Simulation summary

MACE-MPA-0 (machine-learned potential) gives the (101) surface of Ti2Co2Pd (P4/mbm) (5.3 Å film) a surface energy per unit area of 2.11 J m⁻².
LDA predicts that the (101) surface of Ti3Cu2Ga (P4/mmm) (10.8 Å film) (remark: doubtful: it includes the strain energy of another functional's geometry) has a surface energy per unit area of 2.30 J m⁻².
r²SCAN+rVV10 predicts that Al3Ni2PdHf3 (10-10) (P-62m) (slab thickness = 6.0 Å) (remark: doubtful: it includes the strain energy of another functional's geometry) has a surface energy per unit area of 2.64 J m⁻².
LDA gives Mo2WGe6 (001) (Fmmm) (slab thickness = 14.0 Å) (remark: doubtful: it includes the strain energy of another functional's geometry) a surface energy per unit area of 2.01 J m⁻².